DFT results

TiBr₂ (space group P6₃/mmc) by G0W0@r2SCAN → electrons' onset of fast impact ionisation by G0W0 2.3 eV, holes' onset of fast impact ionisation by G0W0 4.4 eV, lifetime of electrons 15 eV above the conduction bottom by G0W0 0.42 fs, calculated band gap by G0W0, as the ionisation rates use it 1.00 eV
InZn₂OF₅ (space group Cmmm) by G0W0@r2SCAN → electrons' onset of fast impact ionisation by G0W0 14.4 eV, calculated band gap by G0W0, as the ionisation rates use it 4.62 eV, holes' onset of fast impact ionisation by G0W0 12.6 eV, lifetime of electrons 15 eV above the conduction bottom by G0W0 8.00 fs